the Co-Sn compound CoSn₂ (space group I4/mcm, no. 140) (uniaxial strain ∥ [100]: +2.4%, transverse dimensions constant) was studied in GGA-PBEsol (remark: without LO-TO splitting), where its highest-frequency Γ mode without LO–TO splitting equals 220 1/cm.
Al₂Ga₂N₃P (space group Cm, no. 8) was studied in r²SCAN, where its density equals 4.284 g cm⁻³, its avg. NN distance rNN equals 1.985 Å, its length of lattice vector a equals 12.23 Å, its lattice constant b equals 3.314 Å, its cell length c equals 5.752 Å and its β (conventional cell) equals 117.7 degrees.